We ran PBEsol with a finer k-mesh on r²SCAN+rVV10 geometries on a w-Al0.67Sc0.33N(0001) capacitor (Pt(111) electrodes, shorted, V = 0) (8 cation planes thick, ordered alloy with zigzag chains of the rarer cation, fcc Pt strained to fit the film, abrupt single-domain model, polarized from bottom to top, with one added N atom in the top electrode, one per 55 Å², neutral cell) (remark: not checked against measurements) and found that its uncorrected E_form of the added N (reference N2, 0 K) is 0.69 eV.